Computed values

Q: What does r2SCAN+U give for ilmenite-type MgMnO₃?
A: The bandgap pressure coefficient αP is 20.7 meV/GPa, the calculated bandgap volume deformation potential αV is -3.74 eV, the calculated V(∂Eg^dir/∂V) is -3.93 eV, the d(log moment)/d(log volume) is 0.41 and the bulk modulus B is 181 GPa.

Q: What does r2SCAN+rVV10 give for C₅H₃CdN₅O₂ (P2₁/c)?
A: The bandgap pressure coefficient αP is -88.9 meV/GPa, the calculated bandgap volume deformation potential αV is 1.30 eV, the calculated V(∂Eg^dir/∂V) is 1.07 eV and the bulk modulus B is 14.7 GPa.

Task: estimate the r2SCAN result for Sr₄MgSi₂N₆ (Fddd).
Answer: bandgap pressure coefficient αP 58.5 meV/GPa, calculated bandgap volume deformation potential αV -5.46 eV, calculated V(∂Eg^dir/∂V) -5.36 eV and bulk modulus B 93.3 GPa

Q: What does r2SCAN+rVV10 give for Ba₄GeAs₄ (P4₂/nmc)?
A: The bandgap pressure coefficient αP is -23.6 meV/GPa, the calculated bandgap volume deformation potential αV is 0.95 eV, the calculated V(∂Eg^dir/∂V) is 0.77 eV and the bulk modulus B is 40.1 GPa.

Q: What does r2SCAN give for SrLuCuSe₃ (Cmcm)?
A: The bandgap pressure coefficient αP is -24.2 meV/GPa, the calculated bandgap volume deformation potential αV is 1.30 eV, the calculated V(∂Eg^dir/∂V) is 0.21 eV and the bulk modulus B is 53.7 GPa.

Task: estimate the r2SCAN result for Tm(SeO3)F (P21/c) (remark: 4f levels left out).
Answer: bandgap pressure coefficient αP -5.2 meV/GPa, calculated bandgap volume deformation potential αV 0.37 eV, calculated V(∂Eg^dir/∂V) 0.57 eV and bulk modulus B 71.9 GPa

Q: What does r2SCAN give for MgTi₂NiIr₂Al₂ (P4̄m2)?
A: The bandgap pressure coefficient αP is 5.6 meV/GPa, the calculated bandgap volume deformation potential αV is -1.01 eV, the calculated V(∂Eg^dir/∂V) is -1.01 eV, the d(log moment)/d(log volume) is 0.41 and the bulk modulus B is 181 GPa.

Task: estimate the r2SCAN+U result for Rb₃FeO₃ (C2/m).
Answer: bandgap pressure coefficient αP 65.1 meV/GPa, calculated bandgap volume deformation potential αV -2.50 eV, calculated V(∂Eg^dir/∂V) -2.50 eV, d(log moment)/d(log volume) 0.04 and bulk modulus B 38.4 GPa

Task: estimate the r2SCAN result for Na₁₀SrSn₁₂ (I4̄3m).
Answer: bandgap pressure coefficient αP 22.4 meV/GPa, calculated bandgap volume deformation potential αV -0.52 eV, calculated V(∂Eg^dir/∂V) -0.55 eV and bulk modulus B 23.2 GPa

Q: What does r2SCAN+rVV10 give for BaCa₃Te₄ (P6₃/mmc)?
A: The bandgap pressure coefficient αP is -58.9 meV/GPa, the calculated bandgap volume deformation potential αV is 2.28 eV, the calculated V(∂Eg^dir/∂V) is 1.30 eV and the bulk modulus B is 38.6 GPa.

Task: estimate the r2SCAN+rVV10 result for stannite Cu₂ZnSiTe₄ (I4̄2m).
Answer: bandgap pressure coefficient αP 28.4 meV/GPa, calculated bandgap volume deformation potential αV -1.70 eV, calculated V(∂Eg^dir/∂V) -3.07 eV and bulk modulus B 59.9 GPa

Q: What does r2SCAN give for phosgenite (Pb₂(CO₃)Cl₂)?
A: The bandgap pressure coefficient αP is 6.0 meV/GPa, the calculated bandgap volume deformation potential αV is -0.28 eV, the calculated V(∂Eg^dir/∂V) is -0.41 eV and the bulk modulus B is 46.4 GPa.

Q: What does r2SCAN give for CoSbP (P21/c)?
A: The bandgap pressure coefficient αP is 5.4 meV/GPa, the calculated bandgap volume deformation potential αV is -0.72 eV, the calculated V(∂Eg^dir/∂V) is -2.87 eV and the bulk modulus B is 135 GPa.

Task: estimate the r2SCAN result for Ag₂Mg(CO₃)₂ (C2/m).
Answer: bandgap pressure coefficient αP 20.9 meV/GPa, calculated bandgap volume deformation potential αV -1.60 eV, calculated V(∂Eg^dir/∂V) -4.97 eV and bulk modulus B 76.5 GPa

Q: What does r2SCAN+U give for Zn3V9O16 (C2)?
A: The bandgap pressure coefficient αP is -0.6 meV/GPa, the calculated bandgap volume deformation potential αV is 0.12 eV, the calculated V(∂Eg^dir/∂V) is 0.30 eV, the d(log moment)/d(log volume) is 0.26 and the bulk modulus B is 190 GPa.

Q: What does r2SCAN+rVV10 give for Y2MnTe4 (Fd-3m)?
A: The bandgap pressure coefficient αP is -47.4 meV/GPa, the calculated bandgap volume deformation potential αV is 2.21 eV, the calculated V(∂Eg^dir/∂V) is 2.21 eV, the d(log moment)/d(log volume) is 0.08 and the bulk modulus B is 46.6 GPa.